Calculated properties

RbKSe (F-43m) | PBEsol (remark: doubtful) | reciprocal of the direction-averaged inverse hole effective mass 2.538 m_e
LiHfRhPb (F-43m) | PBEsol | volume per atom 16.8 A^3/atom
InAsS3 (C2/m), at the lattice parameters of InSbS3 | rVV10 (remark: without LO-TO splitting) | highest optical phonon frequency at Γ 312 cm⁻¹
Y4Hf3ZrSb4 (C2/m) | HSE06 | electronic density of states near the Fermi level (within about 0.4 eV) 0.750 states/eV per atom
RbInSnBr6 (P312) | vdW-DF2 (remark: doubtful: it includes the strain energy of another functional's geometry) | formation energy from the elements -1.32 eV atom⁻¹
Mn2AlPb (I4mm) | PBEsol | single-crystal elastic constant C13 73.57 GPa | single-crystal elastic constant C33 202.7 GPa | single-crystal elastic constant C44 52.10 GPa | polycrystalline Poisson's ratio ν (Hill average) 0.268 | aggregate compressional wave velocity V_P 4.875 km/s | S-wave velocity of the polycrystalline material 2.744 km/s
CaPtAgGe2 (I-4m2) | PBEsol | lowest zone-centre optic mode frequency (negative when imaginary) 41.12 cm⁻¹
In5NAs3Sb (R3m) | r2SCAN+SOC (remark: doubtful: it includes the strain energy of another functional's geometry) | formation energy from the elements -0.12 eV atom⁻¹
Ti4NbS5Se5 (P3m1) | rVV10 | bulk elastic modulus 41 GPa
Rh3CuAl4 (P4/mmm) | r2SCAN | electrical resistivity at 300 K 5.9 μΩ cm
Zr2TiAu (P4/mmm), (100) biaxial strain, ε = +0.8% | EAM (force field) | lowest zone-centre optic mode frequency (negative when imaginary) 66.72 cm⁻¹
Ga2BAs2Sb (Imm2) | LDA | volume per atom 20.8 A^3/atom